compound; space group; method; shear modulus [GPa]; modulus of elasticity in tension [GPa]; negative ratio of transverse to axial strain; crystal density [g/cm3]; bulk modulus B [GPa]; universal anisotropy index A^U
Mn3AlC2; P63/mmc; r2SCAN; 118; 289; 0.23; 5.69; 177; 0.11
Ca3CuPd; #11; r2SCAN; 14.5; 38.6; 0.33; 3.71; 36.1; 1.7